compound; symmetry; case; functional; result
Mg4 O7 Zn3; R-3m, #166; -; LDA; hole conductivity effective mass (directional harmonic mean) 1.186 m_e
YSc2In2N5; R3m; -; revPBE; calculated smallest valence-to-conduction band gap at the same k-point 1.789 eV
zinc-blende AlP; -; +3% equibiaxial strain in (111); PBEsol; "ΔE vs. the undeformed cell 20.30 meV per atom; direction-averaged in-plane stress σip (positive for tension) 5.146 GPa"
InCuBr3; P21/c; on the lattice of InCrBr3; PBE; calculated band gap Eg 0.00 eV